{"formula": "gas-phase ligand transfer Ta(N(CH₃)₂)5 + BH₃ -> TaH(N(CH₃)₂)4 + BH₂N(CH₃)₂", "xc": "ωB97X-D3(BJ)", "Ta-N distance (reacting bond in the first reactant) [Å]": 2.02, "Ta-N Mayer bond order (reacting bond in the first reactant)": 1.10, "Hirshfeld charge on the Ta in the first reactant [e]": 0.73, "B-H distance (reacting bond in the second reactant) [Å]": 1.20, "B-H Mayer bond order (reacting bond in the second reactant)": 0.98, "Hirshfeld charge on the B in the second reactant [e]": 0.18}
{"formula": "second transition state in the aqueous cleavage of the Ta-N bond of TaO(OH)2-NHTaO(OH)2 (a cluster model of the oxidised surface of a nitride of Ta) by HF2⁻", "case": "3 further explicit waters, etchant at 1 mol/L, a path on which the metal first binds the new group; at this point: Ta-F forms and H transfer", "xc": "B3LYP-D4/C-PCM", "Ta-N distance (bond to the leaving group) [Å]": 2.199, "magnitude of the imaginary frequency [cm-1]": 104, "Ta-F distance (forming bond) [Å]": 3.225, "angle between the forming bond and the bond to the leaving group [degrees]": 91}